{"formula": "B-decorated Σ13(510)/[001] STGB in bcc-Mo", "case": "interstitial site, solute coverage 1.32 atoms/nm²", "xc": "DFT-r2SCAN", "smallest distance between an boron atom and any molybdenum atom [Å]": 2.33, "q_Bader(B solute) [e]": -1.14, "change in grain boundary normal expansion with respect to the clean boundary [Å]": 0.05}